DFT results

compound, system, functional, remark, result
HCHO adsorption complex on Si0.5Ge0.5(100)-(2x1) at an hydrogen coverage of one atom per dimer atom, "molecular adsorbate, areal density 0.82 nm⁻²", r2SCAN+rVV10, "one random arrangement of the alloy; at best metastable, as a reacted form is lower in r2SCAN+rVV10", shortest nonbonded O···Ge distance between adsorbate O and surface Ge 3.26 Å; maximum change in C–O bond length upon adsorption 0.005 Å; maximum change in C–H bond length upon adsorption -0.002 Å
"N2O adsorbed on Ge(100)-(2×1), with one H on each dimer atom", "coverage 0.78 per nm², intact", r2SCAN+rVV10, -, shortest nonbonded O···Ge distance between adsorbate O and surface Ge 3.41 Å; maximum change in N–O bond length upon adsorption 0.003 Å; largest change in nitrogen-nitrogen bond length on adsorption -0.001 Å